Simulation summary

* F on O's site in amorphous In-Ga oxide (In:Ga = 1:5), at an O site originally bonded to Ga at 1.80 Å, Ga at 1.85 Å, Ga at 1.95 Å: r²SCAN (remark: a learned potential made the glass; not checked against measurements; one site in one model) Fermi level, counted upwards from the conduction band minimum, at which the ion takes two electrons and parts into a neutral O vacancy and a distant ion (charge +1) 0.11 eV
* Cl_O in amorphous In-Ga-Zn-O (In:Ga:Zn = 4:1:1), oxygen site, original nearest neighbors: Zn 2.02 Å, In 2.16 Å, In 2.16 Å, In 2.39 Å: HISS (remark: a learned potential made the glass; not checked against measurements; one site in one model) Fermi level, counted upwards from the conduction band minimum, at which the ion takes two electrons and parts into a neutral O vacancy and a distant ion (charge +1) 0.31 eV
* O-site F dopant in low-density a-InGaZnO₄ (5.24 g/cc), O site, d(Ga–O) = 1.86, 1.88 Å and d(Zn–O) = 2.04 Å in the defect-free cell: DD-PBE0 (remark: a learned potential made the glass; not checked against measurements; one site in one model; a lower form exists) Fermi level, counted upwards from the conduction band minimum, at which the ion takes two electrons and parts into a neutral O vacancy and a distant ion (charge +1) 0.15 eV
* F_O in amorphous In-Ga-Zn-O (In:Ga:Zn = 1:3:2), O site, d(Ga–O) = 1.82, 1.83 Å and d(Zn–O) = 1.99 Å in the defect-free cell: HISS (remark: a learned potential made the glass; not checked against measurements; one site in one model) Fermi level, counted upwards from the conduction band minimum, at which the ion takes two electrons and parts into a neutral O vacancy and a distant ion (charge +1) -0.41 eV
* F dopant at the O site of amorphous In-Ga-O with cation ratio In:Ga = 3:1, oxygen site, original nearest neighbors: Ga 1.85 Å, In 2.17 Å, In 2.31 Å, In 2.32 Å: HISS (remark: a learned potential made the glass; not checked against measurements; one site in one model) Fermi level, counted upwards from the conduction band minimum, at which the ion takes two electrons and parts into a neutral O vacancy and a distant ion (charge +1) 0.63 eV
* Cl dopant at the O site of amorphous In-Zn-O with cation ratio In:Zn = 1:3, oxygen site, original nearest neighbors: Zn 2.02 Å, In 2.11 Å, In 2.11 Å, In 2.45 Å: HSE06 (relaxed in HSE06) (remark: a learned potential made the glass; not checked against measurements; one site in one model) Fermi level, counted upwards from the conduction band minimum, at which the ion takes two electrons and parts into a neutral O vacancy and a distant ion (charge +1) 0.69 eV
* F_O in amorphous In-Ga-Zn-O (In:Ga:Zn = 4:2:3), oxygen site, original nearest neighbors: Ga 1.83 Å, Zn 2.03 Å, In 2.18 Å: r²SCAN (remark: a learned potential made the glass; not checked against measurements; one site in one model) Fermi level, counted upwards from the conduction band minimum, at which the ion takes two electrons and parts into a neutral O vacancy and a distant ion (charge +1) 0.92 eV
* F_O in amorphous In-Ga-Zn-O (In:Ga:Zn = 10:1:1), O site with d(O–Ga) = 1.87 Å and d(O–In) = 2.19, 2.31 Å in the defect-free cell: r²SCAN (remark: a learned potential made the glass; not checked against measurements; one site in one model) Fermi level, counted upwards from the conduction band minimum, at which the ion takes two electrons and parts into a neutral O vacancy and a distant ion (charge +1) 1.31 eV
* F occupying the oxygen site in a-Ga₂O₃, O site, d(Ga–O) = 1.86, 1.89, 1.96 Å in the defect-free cell: r²SCAN (remark: a learned potential made the glass; not checked against measurements; one site in one model) Fermi level, counted upwards from the conduction band minimum, at which the ion takes two electrons and parts into a neutral O vacancy and a distant ion (charge +1) 0.28 eV
* F_O in amorphous In-Ga-Zn-O (In:Ga:Zn = 2:3:1), O site, d(Ga–O) = 1.84, 1.85 Å and d(In–O) = 2.16 Å in the defect-free cell: HISS (remark: a learned potential made the glass; not checked against measurements; one site in one model) Fermi level, counted upwards from the conduction band minimum, at which the ion takes two electrons and parts into a neutral O vacancy and a distant ion (charge +1) 0.20 eV
* Cl dopant at the O site of amorphous In-Zn-O with cation ratio In:Zn = 5:1, O site, d(In–O) = 2.04, 2.11, 2.15 Å in the defect-free cell: DD-PBE0 (remark: a learned potential made the glass; not checked against measurements; one site in one model) Fermi level, counted upwards from the conduction band minimum, at which the ion takes two electrons and parts into a neutral O vacancy and a distant ion (charge +1) 0.62 eV
* F dopant at the O site of amorphous Ga-Zn-O with cation ratio Ga:Zn = 2:1, average over sites: HISS (remark: a learned potential made the glass; not checked against measurements) Fermi level, counted upwards from the conduction band minimum, at which the ion takes two electrons and parts into a neutral O vacancy and a distant ion (charge +1) -0.17 eV
* F on O's site in amorphous In-Ga oxide (In:Ga = 1:1), at an O site originally bonded to Ga at 1.98 Å, Ga at 2.04 Å, In at 2.16 Å, In at 2.54 Å: DD-PBE0 (remark: a learned potential made the glass; not checked against measurements; one site in one model) Fermi level, counted upwards from the conduction band minimum, at which the ion takes two electrons and parts into a neutral O vacancy and a distant ion (charge +1) 0.52 eV
* Cl dopant at the O site of amorphous Ga-Zn-O with cation ratio Ga:Zn = 5:1, O site, d(Ga–O) = 1.87, 1.93, 1.95 Å in the defect-free cell: HSE06 (remark: a learned potential made the glass; not checked against measurements; one site in one model; includes a lasting rearrangement of the glass) Fermi level, counted upwards from the conduction band minimum, at which the ion takes two electrons and parts into a neutral O vacancy and a distant ion (charge +1) -0.37 eV
* F dopant at the O site of amorphous In-Ga-O with cation ratio In:Ga = 1:2, on a fourfold-coordinated O site with Ga neighbors at 1.88, 1.94, 2.03 and 2.07 Å in the defect-free host: HSE06 (relaxed in HSE06) (remark: a learned potential made the glass; not checked against measurements; one site in one model) Fermi level, counted upwards from the conduction band minimum, at which the ion takes two electrons and parts into a neutral O vacancy and a distant ion (charge +1) 0.33 eV